Computed values

Calculations on Sn₆AuPd₃ in R3̄m, no. 166 with DFT (PBEsol) yield a volume of 21.8 Å³/atom.
Calculations on C₆H₆Cl₆FeO₉Ru₂ in P1̄, no. 2 with optB88-vdW yield a calculated band gap of 0.47 eV.